Computed values

AlGe2Mn2 (Cmmm) by r²SCAN -> theoretical density 5.53 g/cc, E_hull (compound itself excluded from the hull) 55 meV/atom, cohesive energy 3.70 eV atom⁻¹, total density of states (TDOS) at EF 0.29 per eV per atom
GeMn3Si2Ti3 (Pnma) by r²SCAN -> theoretical density 5.58 g/cc, E_hull (compound itself excluded from the hull) 27 meV/atom, cohesive energy 4.73 eV atom⁻¹, total density of states (TDOS) at EF 0.22 per eV per atom